Computed values

## SiO2(101) (α-cristobalite, 4.9 single silanols/nm²), reaction O-Si(NCO)3* + H2O → O-Si(NCO)2(OH)* + HNCO (co-reactant's ligand exchange; following O-H* + Si(NCO)4 → O-Si(NCO)3* + HNCO; the grafted Si is bonded to one O of the surface), 1.63 nm² supercell
RPBE//r2SCAN+rVV10 results
remark: r2SCAN+rVV10 missed its lab check on barriers
transition-state energy above the adsorbed reactants: 1.31 eV
barrier height measured from the separated reactants: 0.92 eV
reverse energy barrier from the product state before desorption: 1.39 eV

## Ge(100)-2×1 covered by OH and H (one each per dimer), same-side OH arrangement along the dimer row, reaction O-H* + Sn(NMe2)4 → O-Sn(NMe2)3* + HNMe2 (first ligand exchange), 1.28 nm² surface cell
r2SCAN+rVV10 results
remark: this method missed its lab check on barriers
transition-state energy relative to the adsorbed state: 0.03 eV
E_TS − E(separated reactants): -1.15 eV
energy barrier of the reverse surface reaction, from adsorbed products: 0.44 eV
E_a,overall incl. desorption (largest energy increase from any state to a later one): 0.46 eV